First-principles data

HSE06 run on substitutional vanadium on the silicon site in the vicinity of the polar-face 4H-SiC/SiO2 interface, within the 4H-SiC layer, 1.3 Å from its C-polar (000-1) face adjoining SiO2 at interface 2, site bonded to 4 C (remark: one site in one model; includes a wider rearrangement of the stack; not converged with the cell's size) finished: effective correlation energy U_eff at charge state -1 = 1.28 eV, effective correlation energy U_eff at charge state -2 = -0.10 eV
r²SCAN run on an N vacancy near the interface of pseudomorphic Al0.5Ga0.5N on GaN(0001), 6.1 Å into the GaN from interface 2, the N face, (000-1), of GaN against Al0.5Ga0.5N, at a site bonded to 4 Ga (remark: one site in one model; the same calculation in HSE06 missed its lab check) finished: effective correlation energy U_eff at charge state +2 = -0.04 eV, effective correlation energy U_eff at charge state +1 = 2.54 eV, effective correlation energy U_eff at charge state 0 = 0.15 eV